First-principles data

Formula; Symmetry; Case; Theory; Result
orthorhombic La2Cu2O5; #55; -; BEEF-vdW; calculated energy gap 0.00 eV
tetragonal Sr4Li3AgTe4F4; #121; -3% [110] uniaxial strain; HSE06 hybrid DFT; calculated smallest direct gap 3.156 eV